DFT results

At the r2SCAN+rVV10 level, the reaction Sr-O + H2 → Sr-H + H-O of one molecule with one Sr-O bond in amorphous SrTiO3 (at one 2.54 Å bond picked for a low transition state, with the attacked Sr bonded to 7 O, and the leaving O to 1 Ti and 3 Sr at angles of 100°, 104° and 146° to the bond, before the molecule comes) (remark: a learned potential made the glass) shows a Bader charge of the attacked Sr of 1.62 e and a Bader charge of the leaving O of -1.28 e.